{"compound": "tetragonal Pd4Se", "space_group": "P-42_1c", "method": "r2SCAN meta-GGA", "phonon contribution to the Helmholtz free energy (T = 50 K) [meV/atom]": 23, "phonon contribution to the Helmholtz free energy (T = 100 K) [meV/atom]": 18, "phonon contribution to the Helmholtz free energy (T = 200 K) [meV/atom]": -6, "phonon contribution to the Helmholtz free energy (T = 298 K) [meV/atom]": -42, "phonon contribution to the Helmholtz free energy (T = 600 K) [meV/atom]": -196, "phonon contribution to the Helmholtz free energy (T = 1000 K) [meV/atom]": -459}
{"compound": "tetragonal RuLaGe3", "space_group": "I4mm", "method": "r2SCAN meta-GGA", "phonon contribution to the Helmholtz free energy (T = 50 K) [meV/atom]": 28, "phonon contribution to the Helmholtz free energy (T = 100 K) [meV/atom]": 23, "phonon contribution to the Helmholtz free energy (T = 200 K) [meV/atom]": 2, "phonon contribution to the Helmholtz free energy (T = 298 K) [meV/atom]": -30, "phonon contribution to the Helmholtz free energy (T = 600 K) [meV/atom]": -172, "phonon contribution to the Helmholtz free energy (T = 1000 K) [meV/atom]": -419}
{"compound": "cubic Ga6FeTb4Ge6", "space_group": "Im-3m", "method": "r2SCAN meta-GGA", "phonon contribution to the Helmholtz free energy (T = 50 K) [meV/atom]": 23, "phonon contribution to the Helmholtz free energy (T = 100 K) [meV/atom]": 18, "phonon contribution to the Helmholtz free energy (T = 200 K) [meV/atom]": -6, "phonon contribution to the Helmholtz free energy (T = 298 K) [meV/atom]": -42, "phonon contribution to the Helmholtz free energy (T = 600 K) [meV/atom]": -195, "phonon contribution to the Helmholtz free energy (T = 1000 K) [meV/atom]": -457}
{"compound": "rhombohedral IrLa6O12", "space_group": "R-3", "method": "r2SCAN meta-GGA", "phonon contribution to the Helmholtz free energy (T = 50 K) [meV/atom]": 52, "phonon contribution to the Helmholtz free energy (T = 100 K) [meV/atom]": 50, "phonon contribution to the Helmholtz free energy (T = 200 K) [meV/atom]": 38, "phonon contribution to the Helmholtz free energy (T = 298 K) [meV/atom]": 18, "phonon contribution to the Helmholtz free energy (T = 600 K) [meV/atom]": -85, "phonon contribution to the Helmholtz free energy (T = 1000 K) [meV/atom]": -277}
{"compound": "monoclinic Zn2Ba2AsPO", "space_group": "Cm", "method": "r2SCAN meta-GGA", "phonon contribution to the Helmholtz free energy (T = 50 K) [meV/atom]": 29, "phonon contribution to the Helmholtz free energy (T = 100 K) [meV/atom]": 24, "phonon contribution to the Helmholtz free energy (T = 200 K) [meV/atom]": 3, "phonon contribution to the Helmholtz free energy (T = 298 K) [meV/atom]": -29, "phonon contribution to the Helmholtz free energy (T = 600 K) [meV/atom]": -171, "phonon contribution to the Helmholtz free energy (T = 1000 K) [meV/atom]": -418}
{"compound": "rhombohedral TbTlTe2", "space_group": "R-3m", "method": "r2SCAN+rVV10", "phonon contribution to the Helmholtz free energy (T = 50 K) [meV/atom]": 13, "phonon contribution to the Helmholtz free energy (T = 100 K) [meV/atom]": 3, "phonon contribution to the Helmholtz free energy (T = 200 K) [meV/atom]": -32, "phonon contribution to the Helmholtz free energy (T = 298 K) [meV/atom]": -79, "phonon contribution to the Helmholtz free energy (T = 600 K) [meV/atom]": -269, "phonon contribution to the Helmholtz free energy (T = 1000 K) [meV/atom]": -580}
{"compound": "monoclinic ThB2O5", "space_group": "C2/c", "method": "r2SCAN meta-GGA", "phonon contribution to the Helmholtz free energy (T = 50 K) [meV/atom]": 100, "phonon contribution to the Helmholtz free energy (T = 100 K) [meV/atom]": 98, "phonon contribution to the Helmholtz free energy (T = 200 K) [meV/atom]": 89, "phonon contribution to the Helmholtz free energy (T = 298 K) [meV/atom]": 73, "phonon contribution to the Helmholtz free energy (T = 600 K) [meV/atom]": -4, "phonon contribution to the Helmholtz free energy (T = 1000 K) [meV/atom]": -157}
{"compound": "MgPdPt2O6", "space_group": "Cmmm", "method": "r2SCAN meta-GGA", "phonon contribution to the Helmholtz free energy (T = 50 K) [meV/atom]": 75, "phonon contribution to the Helmholtz free energy (T = 100 K) [meV/atom]": 74, "phonon contribution to the Helmholtz free energy (T = 200 K) [meV/atom]": 66, "phonon contribution to the Helmholtz free energy (T = 298 K) [meV/atom]": 52, "phonon contribution to the Helmholtz free energy (T = 600 K) [meV/atom]": -24, "phonon contribution to the Helmholtz free energy (T = 1000 K) [meV/atom]": -181}
{"compound": "rhombohedral In3O7P", "space_group": "R3m", "method": "r2SCAN meta-GGA", "phonon contribution to the Helmholtz free energy (T = 50 K) [meV/atom]": 74, "phonon contribution to the Helmholtz free energy (T = 100 K) [meV/atom]": 72, "phonon contribution to the Helmholtz free energy (T = 200 K) [meV/atom]": 60, "phonon contribution to the Helmholtz free energy (T = 298 K) [meV/atom]": 41, "phonon contribution to the Helmholtz free energy (T = 600 K) [meV/atom]": -51, "phonon contribution to the Helmholtz free energy (T = 1000 K) [meV/atom]": -227}
{"compound": "Nb4Co4Si7", "space_group": "I4/mmm", "method": "r2SCAN meta-GGA", "phonon contribution to the Helmholtz free energy (T = 50 K) [meV/atom]": 50, "phonon contribution to the Helmholtz free energy (T = 100 K) [meV/atom]": 49, "phonon contribution to the Helmholtz free energy (T = 200 K) [meV/atom]": 39, "phonon contribution to the Helmholtz free energy (T = 298 K) [meV/atom]": 20, "phonon contribution to the Helmholtz free energy (T = 600 K) [meV/atom]": -77, "phonon contribution to the Helmholtz free energy (T = 1000 K) [meV/atom]": -263}
{"compound": "hexagonal Pb3Zr5Si", "space_group": "P6_3/mcm", "method": "r2SCAN meta-GGA", "phonon contribution to the Helmholtz free energy (T = 50 K) [meV/atom]": 27, "phonon contribution to the Helmholtz free energy (T = 100 K) [meV/atom]": 23, "phonon contribution to the Helmholtz free energy (T = 200 K) [meV/atom]": 1, "phonon contribution to the Helmholtz free energy (T = 298 K) [meV/atom]": -32, "phonon contribution to the Helmholtz free energy (T = 600 K) [meV/atom]": -177, "phonon contribution to the Helmholtz free energy (T = 1000 K) [meV/atom]": -428}
{"compound": "triclinic Na2BSO4F3", "space_group": "P-1", "method": "r2SCAN meta-GGA", "phonon contribution to the Helmholtz free energy (T = 50 K) [meV/atom]": 86, "phonon contribution to the Helmholtz free energy (T = 100 K) [meV/atom]": 84, "phonon contribution to the Helmholtz free energy (T = 200 K) [meV/atom]": 74, "phonon contribution to the Helmholtz free energy (T = 298 K) [meV/atom]": 57, "phonon contribution to the Helmholtz free energy (T = 600 K) [meV/atom]": -28, "phonon contribution to the Helmholtz free energy (T = 1000 K) [meV/atom]": -192}